1. rhombohedral Ce2Co15Al2 (R-3m, No. 166): r²SCAN volume 13.0 Å³ per atom
2. hexagonal ThNiCu (P63/mmc, No. 194): r²SCAN volume 18.6 Å³ per atom